Simulation summary

Zn8Ca3Sr (space group P3m1, No. 156), neutral hydrogen at an interstitial site (H_i), 36-atom simulation cell
functional: HSE03
DOS near EF (about ±0.4 eV): 0.383 states/eV per atom

ScY4Se4 (space group I4/m, No. 87), lutetium-for-yttrium substitution (Lu_Y), 1 of 16 replaced
functional: DFT-PBEsol
DOS near EF (about ±0.4 eV): 0.615 states/eV per atom

A15 V3Ge
functional: DFT (LDA)
DOS near EF (about ±0.4 eV): 1.316 states/eV per atom

ScMgSe2 (space group R3m, No. 160), sulfur-for-selenium substitution (S_Se) (site 1 of 2), 1 of 14 replaced
functional: DFT (LDA)
DOS near EF (about ±0.4 eV): 0.516 states/eV per atom

Ga2In5Te5Se2 (space group Cm, No. 8), bismuth-for-indium substitution (Bi_In) (site 4 of 5), 1 of 15 replaced
functional: SOGGA
DOS near EF (about ±0.4 eV): 0.418 states/eV per atom

ZnAu3Ca4 (space group Pmm2, No. 25)
functional: optB88-vdW
DOS near EF (about ±0.4 eV): 0.586 states/eV per atom

VTi2ZrN4 (space group F222, No. 22), neutral vacancy on the nitrogen sublattice (v_N) (next to 3 Ti, 1 V and 2 Zr), 32-atom simulation cell
functional: r²SCAN+rVV10
DOS near EF (about ±0.4 eV): 0.376 states/eV per atom
near-EF spin polarization: -3.78 %
M_tot per cell: 1.496 Bohr magnetons
maximum atom-resolved spin moment: 1.812 Bohr magnetons

Ti2SiMoC4 (space group P3m1, No. 156), nitrogen-for-carbon substitution (N_C) (next to 1 Si and 3 Ti), 1 of 16 replaced
functional: DFT-PBEsol
DOS near EF (about ±0.4 eV): 0.357 states/eV per atom

Ti2Zr3Hf3N8 (space group Cm, No. 8)
functional: v2-sregTM
DOS near EF (about ±0.4 eV): 0.368 states/eV per atom

Ta5HfN6 (space group P-3m1, No. 164), tin-for-hafnium substitution (Sn_Hf), 1 of 4 replaced
functional: MS0
DOS near EF (about ±0.4 eV): 0.296 states/eV per atom

Ga2Ni3IrMn2 (space group P-4m2, No. 115), gold-for-nickel substitution (Au_Ni) (site 2 of 3), 1 of 12 replaced
functional: DFT-PBEsol
DOS near EF (about ±0.4 eV): 0.579 states/eV per atom
near-EF spin polarization: 14.36 %
M_tot per cell: 31.74 Bohr magnetons
maximum atom-resolved spin moment: 3.306 Bohr magnetons

SnGaAuZr (space group Pmmm, No. 47)
functional: optB86b-vdW
DOS near EF (about ±0.4 eV): 0.454 states/eV per atom

Ti4N (space group Cmmm, No. 65), arsenic-for-nitrogen substitution (As_N), 1 of 6 replaced
functional: DFT-PBEsol
DOS near EF (about ±0.4 eV): 0.936 states/eV per atom

tetragonal Ni2BaP4
functional: DFT-HSE06
remark: doubtful
DOS near EF (about ±0.4 eV): 0.257 states/eV per atom

TiHf3N4 (space group P4/mmm, No. 123)
functional: r²SCAN+SOC
DOS near EF (about ±0.4 eV): 0.354 states/eV per atom

W3Mo5Ta (space group Imm2, No. 44)
functional: TM
DOS near EF (about ±0.4 eV): 0.474 states/eV per atom

Sn3Ge2 (space group Cm, No. 8)
functional: DFT-r2SCAN
DOS near EF (about ±0.4 eV): 0.077 states/eV per atom

AlNiTi2 (space group P4/mmm, No. 123), neutral vacancy on the nickel sublattice (V_Ni), 32-atom simulation cell
functional: BLYP
DOS near EF (about ±0.4 eV): 1.112 states/eV per atom

Y8CSe3S4 (space group R-3m, No. 166), neutral vacancy on the selenium sublattice (V_Se), 32-atom simulation cell
functional: MS-B86bl
DOS near EF (about ±0.4 eV): 0.352 states/eV per atom

Al2Cu3Ti5 (space group P3m1, No. 156), neutral aluminum antisite on the copper site (Al_Cu) (site 3 of 3), 40-atom simulation cell
functional: DFT-PBEsol
DOS near EF (about ±0.4 eV): 0.869 states/eV per atom

Cu4Pd (space group C2/m, No. 12), nickel-for-palladium substitution (Ni_Pd), 1 of 6 replaced
functional: r²SCAN+rVV10
DOS near EF (about ±0.4 eV): 0.331 states/eV per atom

Mo3TaGe4Si4 (space group Pm, No. 6), arsenic-for-silicon substitution (As_Si) (next to 3 Ge, 3 Mo, 2 Si and 2 Ta), 1 of 8 replaced
functional: r²SCAN+rVV10
DOS near EF (about ±0.4 eV): 0.159 states/eV per atom

Ir5CrMo2 (space group Amm2, No. 38)
functional: HSEsol
DOS near EF (about ±0.4 eV): 0.487 states/eV per atom

Al8Au4CaSi (space group P4mm, No. 99), silver-for-gold substitution (Ag_Au) (site 4 of 4), 1 of 8 replaced
functional: r²SCAN-L
remark: doubtful
DOS near EF (about ±0.4 eV): 0.273 states/eV per atom